Computed values

crystal  space group  system  method  result
La3Ni2C6  I4/mmm  -  GGA-PBEsol  heat of formation 0.76 eV/atom
YPdAs2  P4/nmm  -  PET-OMat-S (machine-learned potential)  heat of formation -0.88 eV/atom
SrLi2Pt  Cmcm  -  HSE06 hybrid DFT  calculated electronic band gap 0.00 eV
Ag2CuAu2  I4mm  fixed Ag2CuIn2 cell  HSE06 hybrid DFT  calculated electronic band gap 0.00 eV